At the r²SCAN+rVV10 level, CsNi2Se2 (space group C2/m) (no spin) shows a mean atomic volume of 22.1 Å³ per atom.